First-principles data

formula	space group	system	method	remark	result
MoSeTe	-	2D sheet, two monolayers stacked with a 180° twist, tellurium over hollow sites	DFT (r2SCAN)	doubtful	ionization potential (IP) 5.72 eV
cubic perovskite SrZrO₃	-	-	DFT-PBE	-	conduction-band effective mass 0.49 m₀
TaNbCTe	Imm2	-	PET-OMAD-S (machine-learned potential)	-	atomic volume 16.2 Å3/atom
CsAuTe	Pmma	-	DFT-PBEsol	-	conduction-band effective mass 0.35 m₀
NbVW₂Ge₄Si₄	Pmmm	1:1 superlattice	PET-OMat-S (machine-learned potential)	-	bulk modulus B0 169 GPa
ordered Al₀.₅Ga₀.₅N	P-4m2	2:2 superlattice	PBEsol+D3(BJ)	-	conduction-band effective mass 0.23 m₀
ordered Mg₀.₂₅Cd₀.₇₅Se₀.₅S₀.₅	P-42m	2:2 superlattice	DFT-PBE	-	E_f -0.80 eV atom⁻¹
ordered LiBr₀.₅Cl₀.₅	R-3m	1:1 superlattice	DFT-PBEsol	-	calculated bandgap energy 4.84 eV
SbGaSe2S	-	sheet	r2SCAN+rVV10	doubtful: it includes the strain energy of another functional's geometry	E_f -0.36 eV atom⁻¹
ZrSnS₃Te	P1	3:3 superlattice	DFT-PBEsol	-	conduction-band effective mass 1.30 m₀
RuPtNi2Si4	Pm	-	revPBE	-	DOS within ~0.4 eV of EF 0.333 states/eV per atom
CsTaS₃	P6₃mc	-	DFT-PBEsol	-	atomic volume 27.0 Å3/atom
ordered KCl₀.₅I₀.₅	R-3m	-	DFT (LDA)	-	atomic volume 33.6 Å3/atom
MoCrAlC	P6₃mc	-	PET-OMat-S (machine-learned potential)	-	E_f -0.20 eV atom⁻¹
cubic Laves phase SrPd2	Fd-3m	-	LAK	-	calculated bandgap energy 0.00 eV
Sc₂SeTe₂	-	2D sheet, bilayer, 180° twist, Te on top of Se	HSE03	-	calculated bandgap energy 0.95 eV